Computed values

binary-encounter-Bethe (BEB) theory on Hartree-Fock orbitals with an ωB97M-V threshold predicts that gaseous TaCl3(OMe) (name: trichloro(methoxo)tantalum) (remark: not checked against measurements; Hartree-Fock's electronic state may differ from DFT's) has a total EI cross section (8 eV) of 0.0714 Å², a total EI cross section (10 eV) of 0.304 Å², a total EI cross section (12 eV) of 0.509 Å², a total EI cross section (15 eV) of 1.91 Å², a total EI cross section (20 eV) of 5.86 Å² and a total EI cross section (30 eV) of 11.4 Å².